r²SCAN predicts that an O atom (bonded to 3 Ga; 3.04 Å from the defect) at an O vacancy (charge 0; the missing O was bonded to 3 Ga; nearest metals Ga at 1.4 Å, Ga at 1.6 Å, Ga at 2.6 Å, Ga at 3.3 Å and Ga at 3.3 Å) in amorphous Ga-Zn-O with Ga:Zn = 5:1 (remark: not checked against measurements; a learned potential made the glass; includes a lasting rearrangement of the glass; with the core hole its sign may differ) has an O 1s binding energy shift without final-state effects, relative to the O average in the defect-free film of -0.25 eV and an O 1s binding energy shift in the initial-state approximation, relative to the same atom without the defect of -0.15 eV.
r²SCAN on HSE06 geometries predicts that Ba on Hf's site next to S on O's site in monoclinic HfO2 [P21/c] (charge -1, spin 1/2, on the O site with 3 Hf at a mean 2.08 Å, about C1 symmetry, nucleus: Ba with 6 O at 2.36 to 2.61 Å and 1 S at 2.97 Å, part of the defect, 2.97 Å from the atom with the most spin) (remark: this charge is never the stable one) has a CQ(¹³⁷Ba) of 106 MHz and an atomic spin population (Voronoi partitioning) of 0.025 electrons.
binary-encounter-Bethe (BEB) theory on G0W0 levels//ωB97X-D3(BJ) gives gaseous SnHBr2 (name: dibromohydridotin) (remark: not checked against measurements) a total ionization cross section at an incident electron energy of 70 eV of 13.2 Å², a total ionization cross section at an incident electron energy of 100 eV of 12.1 Å², a total ionization cross section at an incident electron energy of 200 eV of 8.82 Å², a total ionization cross section at an incident electron energy of 500 eV of 4.84 Å² and a total ionization cross section at an incident electron energy of 1000 eV of 2.85 Å².
transition-state theory on r²SCAN+rVV10 predicts that the etch step (*Si)2(*SiH)Si(OCH3) + HCl(g) → (*Si)2SiCl(OCH3) + *SiH2 (HCl breaking the Si-Si dimer bond) on hydrogen-passivated Si(100)-2×1 surface with one hydrogen atom on each dimer atom (1.18 nm² surface cell) (remark: this method missed its lab check on barriers) has a log10 of the reaction rate per free site in s⁻¹ from the gas phase at 1 Torr and 25 °C of -12.4, a log10 of the reaction rate per free site in s⁻¹ from the gas phase at 1 Torr and 250 °C of -5.8, a log10 of the reaction rate per free site in s⁻¹ from the gas phase at 1 Torr and 600 °C of -2.1, a log10(k/s⁻¹) for barrier crossing from the adsorbed state at 25 °C of -8.4, a log10(k/s⁻¹) for barrier crossing from the adsorbed state at 250 °C of 0.6 and a log10(k/s⁻¹) for barrier crossing from the adsorbed state at 600 °C of 5.5.
r²SCAN+rVV10 predicts that Pt on Se's site in free-standing monolayer InSe (remark: a lower bound, as the guest's own compounds aren't counted; not checked against measurements) has a defect formation energy in the neutral charge state, In-rich limit, bulk fcc Pt as the Pt reservoir of 1.24 eV and a defect formation energy in the neutral charge state, Se-rich limit, bulk fcc Pt as the Pt reservoir of 2.44 eV.
r²SCAN on r²SCAN+rVV10 geometries predicts that the reaction Si-O + HF → Si-F + H-O of one molecule with one Si-O bond in amorphous Y2Si2O7 (lowest found in a search over such bonds) (remark: the same calculation in r2SCAN+rVV10 missed its lab check on reaction energies; a learned potential made the glass; the search is unsure in glasses with a metal) has a ΔE_rxn (vs. free molecule + empty glass, negative = favourable) of -1.29 eV.
ωB97M-V/C-PCM//B3LYP-D4 predicts that the aqueous cleavage of the Si-H bond of SiH(OH)2-H by HF (3 further explicit waters, etchant at 1 mol/L, associative path) (remark: this method missed its lab check) has an effective activation Gibbs energy at 25 °C (maximum rise above the lowest preceding minimum, reactants included) of 72.4 kJ/mol and a log10 of the Eyring rate constant per bond (s⁻¹) at 25 °C and 1 M etchant of 0.1.
r²SCAN gives an O vacancy with added H and F near the interface of SiO2 on the polar faces of 4H-SiC (0.9 Å into the amorphous SiO2 from interface 1, the Si face, (0001), of 4H-SiC against SiO2) (remark: one site in one model; a metastable level in HSE06; the same calculation in HSE06 missed its lab check) a thermodynamic transition level ε(+2/+1) relative to the 4H-SiC valence band maximum of 1.86 eV.